First-principles data

Formula & Space group & Functional & Result \\
\hline
MgHf$_3$C & Pm-3m & PET-MAD-S 1.6 (machine-learned potential) & lowest optical phonon at the zone centre (negative if imaginary) 127.1 cm⁻¹ \\
CoB & Pnma & HISS & lowest optical phonon at the zone centre (negative if imaginary) 198.6 cm⁻¹ \\
Sc$_2$Ir$_3$Zn & P-3m1 & DFT-PBEsol & lowest optical phonon at the zone centre (negative if imaginary) 113.7 cm⁻¹; resistivity from phonons at 300 K (in the basal plane) 4.718 μΩ cm; resistivity from phonons at 300 K (along c) 4.397 μΩ cm; electron-phonon coupling constant λ 0.144; electrons' mean free path at 300 K 27.40 nm \\
ZnGaAlS2O2 & C2 & DFT-HSE06 & lowest optical phonon at the zone centre (negative if imaginary) 109.6 cm⁻¹ \\